* GeSiO$_4$ in Cmmm, orthorhombic, (010) surface, 9.2 Å film: r2SCAN+D3(BJ)-ATM γ$_{surf}$ 1.54 J m⁻²
* Ca$_2$Zn$_2$SiGe in P$\bar{6}$m2, hexagonal, (11$\bar{2}$0) surface, 8.4 Å film: r2SCAN CBM depth below vacuum 3.27 eV
* Ti$_8$CN$_4$ in P$\bar{4}$m2, tetragonal, Ti-site Nb (Nb$_\text{Ti}$) (site 4 of 4), 1 in 16: r2SCAN+SOC D(E) averaged from about 0.4 eV below to about 0.4 eV above E$_F$ 0.524 states/eV per atom
* Au3AgSn3 in R-3, (10-11) surface, 12.9 Å film: r2SCAN γ$_{surf}$ 0.58 J m⁻²